Computed values

[HSE06 on r²SCAN geometries] InGaZnO₄ (amorphous), In atom (bonded to 6 O; 3.66 Å from the defect) at interstitial H (charge -1; as H on metal; nearest metals Zn at 1.6 Å, Zn at 1.7 Å, Ga at 2.5 Å, Ga at 2.8 Å and In at 3.5 Å) (remark: such values missed their lab check, which had only other elements; a learned potential made the glass; usually not the lowest form at this charge; includes a lasting rearrangement of the glass): indium-115 quadrupolar coupling C_Q = 151 MHz